Simulation summary

Q: What does HISS give for interstitial Pt in 4H-SiC (P63mc) (net spin 0 μB at charge 0 and 1 μB at charge -1) (remark: this method missed its lab check)?
A: The E(0/1-) - E_VBM is 3.18 eV and the E_CBM - E(0/1-) is 0.50 eV.

Task: estimate the DD-r2SCAN result for Cd on Hf's site in monoclinic HfO2 (P21/c) (net spin 2 μB at charge +2 and 1 μB at charge +1) (remark: the same atoms are lower as another defect; the host itself traps this carrier about as well).
Answer: E(2+/1+) - E_VBM 0.73 eV and E_CBM - E(2+/1+) 5.85 eV